With r²SCAN+rVV10, we obtain for Sn2P2Se6 [R-3] a conduction-band effective mass of 0.37 mₑ.